HSE12s run on Ag3CuAl2 [P3m1], Si substituting for Al (site 2 of 2), 1 in 8 finished: density of states within about 0.4 eV of the Fermi level = 0.273 states/eV per atom
r2SCAN+D3(BJ)+SOC run on triclinic ordered PtS0.75Se0.75Te0.5 [P1], tellurium-site bismuth (site 1 of 2), 1/4 substitution finished: density of states within about 0.4 eV of the Fermi level = 0.304 states/eV per atom
HSE06 hybrid DFT run on SrPt3 [C2/m], Au substituting for Pt (site 2 of 3), 1 in 27 finished: density of states within about 0.4 eV of the Fermi level = 0.443 states/eV per atom
r2SCAN meta-GGA run on hexagonal Ta7Ru6B8 [P6/m] finished: density of states within about 0.4 eV of the Fermi level = 0.367 states/eV per atom
DFT-LDA run on trigonal MgYAlGe2 [P3m1], magnesium-site lithium, with 25% lithium finished: density of states within about 0.4 eV of the Fermi level = 0.229 states/eV per atom
r2SCAN meta-GGA run on VPd6In [P4/mmm] finished: density of states within about 0.4 eV of the Fermi level = 0.700 states/eV per atom, spin polarisation near the Fermi level = 32.72 %, largest spin moment on one atom = 1.445 μB
HSE06 hybrid DFT run on hexagonal CaNiCu4 [P-6m2], calcium-site magnesium, with 16.7% magnesium (remark: doubtful: the k-mesh, or the interpolation on it, may be too coarse) finished: density of states within about 0.4 eV of the Fermi level = 0.254 states/eV per atom
HSE06+D3(BJ) run on 1T-PtSe2 [P-3m1], neutral N interstitial, 27-atom cell finished: density of states within about 0.4 eV of the Fermi level = 0.160 states/eV per atom
HSE06 hybrid DFT run on triclinic La6AsP2Te3 [P-1], phosphorus-site selenium, 1/8 substitution finished: density of states within about 0.4 eV of the Fermi level = 0.350 states/eV per atom
AM05 run on tetragonal Y3Pd2Mg [P4/mmm] finished: density of states within about 0.4 eV of the Fermi level = 0.797 states/eV per atom
r2SCAN+rVV10+SOC run on Co2Ni3Si10 [I4/mmm], Sb substituting for Si (site 3 of 3), 5% Sb finished: density of states within about 0.4 eV of the Fermi level = 0.170 states/eV per atom
HISS run on L12 Pt3Sn, tin-site ruthenium, 1/8 substitution finished: density of states within about 0.4 eV of the Fermi level = 0.254 states/eV per atom, spin polarisation near the Fermi level = -36.36 %, largest spin moment on one atom = 3.289 μB